{"formula": "KLaGeS4", "sg": "P21", "case": "at 300 K", "xc": "r2SCAN+rVV10", "frequency below which heat is carried (50%) [cm-1]": 31, "frequency below which heat is carried (90%) [cm-1]": 151}
{"formula": "hexagonal CoMn3O8", "sg": "P63mc", "case": "at 600 K", "xc": "r2SCAN+U", "frequency below which heat is carried (50%) [cm-1]": 91, "frequency below which heat is carried (90%) [cm-1]": 216}
{"formula": "monoclinic Ca4Hf4O11", "sg": "Pm", "case": "at 300 K", "xc": "r2SCAN", "frequency below which heat is carried (50%) [cm-1]": 56, "frequency below which heat is carried (90%) [cm-1]": 235}
{"formula": "monoclinic HfTiO4 (hafnium titanate)", "sg": "P2/c", "case": "at 300 K", "xc": "r2SCAN", "frequency below which heat is carried (50%) [cm-1]": 79, "frequency below which heat is carried (90%) [cm-1]": 375}